{"formula": "AgAu4Zn", "sg": "C2/m", "xc": "DFT-r2SCAN", "resistivity–mean free path product along the worst axis [×10⁻¹⁶ Ω m²]": 10.1}
{"formula": "Fe6NiPt5", "sg": "#71", "xc": "DFT-r2SCAN", "average Bader volume per Fe atom [Å^3]": 10.2, "average Bader volume per Ni atom [Å^3]": 11.6, "average Bader volume per Pt atom [Å^3]": 17.8}
{"formula": "tantalum diantimonide", "sg": "#12", "xc": "DFT-r2SCAN", "mean net atomic charge of Ta from Bader analysis [e]": 0.99, "mean net atomic charge of Sb from Bader analysis [e]": -0.49}
{"formula": "Mg3Rh4Sb", "sg": "#166", "xc": "DFT-r2SCAN", "plasma frequency [eV]": 4.01, "rms band velocity at the Fermi level [×10⁵ m/s]": 6.29, "λ × ρ0 [×10⁻¹⁶ Ω m²]": 22.1, "plasma frequency along the direction where it is lowest [eV]": 3.99, "plasma frequency along the direction where it is highest [eV]": 4.02, "product of bulk resistivity and mean free path (ρ0λ) along the optimal axis [×10⁻¹⁶ Ω m²]": 22.0}